DFT results

1. ordered PbS₀.₂Se₀.₄Te₀.₄ in Cm, #8, gold substitutional on lead (next to 2 S, 1 Se and 3 Te), sublattice concentration 1/15: r2SCAN meta-GGA theoretical largest eigenvalue gap in the neighborhood of the Fermi level 0.538 eV, theoretical energy gap between occupied and unoccupied states 0.000 eV
2. Zn₆MgSe₇ in R3m, #160: HSE06 hybrid DFT theoretical largest eigenvalue gap in the neighborhood of the Fermi level 2.490 eV, theoretical energy gap between occupied and unoccupied states 2.490 eV